Calculated properties

Task: estimate the DFT (LDA) result for the InAl2GaAs3Sb (010) surface (Cm) (8.3 Å thin film).
Answer: electron affinity χ 4.09 eV

Q: What does DFT (LDA) give for the InGaSb2 (11-20) surface (P3m1) (9.1 Å thin film)?
A: The electron affinity χ is 4.11 eV.

Q: What does revPBE give for the SnSi5 (11-20) surface (P3m1) (6.0-Å-thick slab passivated with hydrogen)?
A: The electron affinity χ is 3.22 eV.

Q: What does DFT (LDA) give for a (100) slab of In2O3 (indium oxide) (C2/m) (19.3 Å thin film)?
A: The electron affinity χ is 6.09 eV.
Measurements on In2O3 (Ia-3) find an electron affinity of 4.5 eV.

Q: What does DFT-PBEsol give for a (100) slab of cassiterite (tin dioxide) (4.8 Å thin film)?
A: The electron affinity χ is 6.26 eV.
Experiment gives SnO2 (rutile, P42/mnm) an electron affinity of 4.5 eV (approximate, from conduction band minimum versus vacuum).

Task: estimate the revPBE result for a (001) slab of stishovite (silica) (4.0 Å thin film).
Answer: electron affinity χ 4.85 eV
When SiO2 (amorphous) is measured, the electron affinity is 0.9 eV (298 K).

Q: What does rev-vdW-DF2 give for the Sc3AlN4 (11-20) surface (R-3m) (4.7 Å thin film)?
A: The electron affinity χ is 3.57 eV.

Task: estimate the DFT (LDA) result for the Sr2HfTiO6 (100) surface (I4/m) (11.1 Å thin film).
Answer: electron affinity χ 3.47 eV

Q: What does DFT-PBE give for a (100) slab of Nb2O5 (niobium pentoxide) (Pmmn) (9.5 Å thin film)?
A: The electron affinity χ is 4.52 eV.
When Nb2O5 (phase not stated) is measured, the electron affinity is 4.33 eV.

Task: estimate the DFT-r2SCAN result for the theta-alumina (100) surface (C2/m) (11.6 Å thin film).
Answer: electron affinity χ 1.94 eV
As measured, Al2O3 (amorphous) has an electron affinity of 3 eV.

Task: estimate the DFT-r2SCAN result for the SnSiO4 (010) surface (Cmmm) (9.7 Å thin film).
Answer: electron affinity χ 5.29 eV

Q: What does DFT-PBEsol give for the InGaAs2 (100) surface (C2) (8.4 Å thin film)?
A: The electron affinity χ is 3.93 eV.